Simulation summary

## Na5FeCl8 in Cmmm
r²SCAN+U+rVV10 shifted to the HSE06 gap results
refractive index extrapolated to infinite wavelength: 1.68
high-frequency dielectric constant ε_∞: 2.84
index of refraction at 589 nm: 1.74
zero-frequency electronic birefringence Δn(0): 0.019
birefringence value (Δn) at λ = 589 nm: 0.028
V_d: 16